First-principles data

At the transition-state theory on r²SCAN+rVV10 level, the reaction MoCl5 → MoCl4* + Cl* at a full inhibitor layer of butyl(dimethylamino)dimethylsilane (bound by SiMe2(nBu)(NMe2) → SiC8H20N* + ½ H2; 2.0 per nm²), less one molecule per cell, on clean tungsten (110) surface (1.48 nm² cell, gas at 10 Pa) (remark: not checked against measurements; from a constrained structure, not a true saddle; other bonds change too; with estimated vibrations) shows a log10 of the reverse rate constant in s⁻¹ at 400 °C of 7.7.
At the transition-state theory on optB88-vdW//r²SCAN+rVV10 level, the reaction Ru(PhEt)(Et-chd) → Ru(PhEt)* + Et-chd* (Ru(PhEt)(Et-chd) = (1-ethyl-1,4-cyclohexadiene)(ethylbenzene)ruthenium) on clean ruthenium (0001) surface (1.01 nm² cell, gas at 10 Pa) (remark: r2SCAN+rVV10 missed its lab check on sticking probabilities; a higher saddle may lie on the way) shows a log10 of the reverse rate constant in s⁻¹ at 250 °C of -8.5 and a log10 of the reactive sticking probability at 250 °C of 0.0.
At the transition-state theory on r²SCAN+rVV10 level, the reaction Si(nPr)(OMe)3 → Si(nPr)(OMe)2* + OMe* (Si(nPr)(OMe)3 = trimethoxy(propyl)silane) on clean molybdenum (110) surface (1.12 nm² cell, gas at 10 Pa) (remark: this method missed its lab check on sticking probabilities; a lower path may exist) shows a log10 of the reverse rate constant in s⁻¹ at 250 °C of 4.8 and a log10 of the reactive sticking probability at 250 °C of 0.0.
According to transition-state theory on r²SCAN+rVV10, the reaction O-H* + SiH3(nBu) → O-SiH2(nBu)* + H2 (SiH3(nBu) = butylsilane) on a-Al2O3 with an OH site density of 7.2 sites/nm² (1.11 nm² cell, gas at 10 Pa) (remark: this method missed its lab check on sticking probabilities; a higher saddle may lie on the way; one patch of a glass that a learned potential made; the slab has a lower form) has a log10 of the reverse rate constant in s⁻¹ at 250 °C of -1.7 and a log10 of the reactive sticking probability at 250 °C of -6.8.
According to transition-state theory on r²SCAN+rVV10, the reaction O-H* + Hf(MeCp)2Me2 → O-Hf(MeCp)2Me* + CH4 (Hf(MeCp)2Me2 = dimethylbis(methylcyclopentadienyl)hafnium) at a full inhibitor layer of bis(dimethylamino)dimethylsilane (bound by SiMe2(NMe2)2 + H* → SiC4H12N* + C2H7N; 1.7 per nm²) on a-HfO2 with an OH site density of 6.7 sites/nm² (1.19 nm² cell, gas at 10 Pa) (remark: not checked against measurements; one patch of a glass that a learned potential made; with estimated vibrations) has a log10 of the reverse rate constant in s⁻¹ at 250 °C of -14.9, a −k_B d ln k_des/d(1/T) of the gaseous product at 250 °C of 0.19 eV, a log10 A (s⁻¹) for desorption of the gaseous product at 250 °C of 12.9, a log10 k in s⁻¹ for the product desorption step at 250 °C of 11.1 and a log10 of the reactive sticking probability at 250 °C of -17.3.
According to transition-state theory on rev-vdW-DF2//r²SCAN+rVV10, the reaction MoCl5 → MoCl4* + Cl* at a full inhibitor layer of 1-hexyne (bound by BuCCH → C6H9* + ½ H2; 5.6 per nm²), less one molecule per cell, on clean (100)-oriented TiN surface (1.78 nm² cell, gas at 10 Pa) (remark: not checked against measurements; from a constrained structure, not a true saddle; other bonds change too; the inhibitors move aside, over an unknown barrier; the top may be a constrained point on the way into the layer; with estimated vibrations) has a log10 of the reverse rate constant in s⁻¹ at 400 °C of -7.1.
At the transition-state theory on rev-vdW-DF2//r²SCAN+rVV10 level, the reaction O-H* + SiMe3(NEt2) → O-SiMe3* + HNEt2 (SiMe3(NEt2) = (diethylamino)trimethylsilane) on amorphous SiO2 with 4.1 OH per nm² (1.45 nm² cell, gas at 10 Pa) (remark: this method missed its lab check on sticking probabilities; one patch of a glass that a learned potential made; the reference surface relaxed to a lower form; the slab has a lower form) shows a log10 of the reverse rate constant in s⁻¹ at 250 °C of 1.9 and a log10 of the reactive sticking probability at 250 °C of -3.1.
According to transition-state theory on rev-vdW-DF2//r²SCAN+rVV10, the reaction N-H* + Mo(NMe2)4 → N-Mo(NMe2)3* + HNMe2 (Mo(NMe2)4 = tetrakis(dimethylamido)molybdenum) at a full inhibitor layer of acetic acid (bound by AcOH + NH2* → C2H3O2* + NH3; 4.3 per nm²) on amorphous Si3N4, surface groups: 4.3 NH2/nm² + 4.3 NH/nm² (1.16 nm² cell, gas at 10 Pa) (remark: not checked against measurements; its edge-sharing tetrahedra may be unusually reactive; its electronic state is in doubt; one patch of a glass that a learned potential made; the slab has a lower form; with estimated vibrations) has a log10 of the reverse rate constant in s⁻¹ at 250 °C of 10.1.
According to transition-state theory on optB88-vdW//r²SCAN+rVV10, the reaction [C2H5O]* + Hf(NEtMe)4 → NEtMe* + [C2H5O]Hf(NEtMe)3 (Hf(NEtMe)4 = tetrakis(ethylmethylamido)hafnium) at a full inhibitor layer of ethanol (bound by EtOH → C2H5O* + ½ H2; 4.7 per nm²) on bare Cu(111) (1.48 nm² cell, gas at 10 Pa) (remark: not checked against measurements; a surface atom is drawn up, over an unknown barrier; from a constrained structure, not a true saddle; with estimated vibrations) has a log10 of the reverse rate constant in s⁻¹ at 250 °C of 10.7.